Calculated properties

With HSE06, we obtain for Ag4Y4SeS3Te4 (Pm) an energy of mixing from YAgSeTe and YAgSTe in the R-3m structure of 3.625 meV/atom.
With HSE06, we obtain for Y4Ag4Se3STe4 (Pm) an energy of mixing from YAgSeTe and YAgSTe in the R-3m structure of 3.550 meV/atom.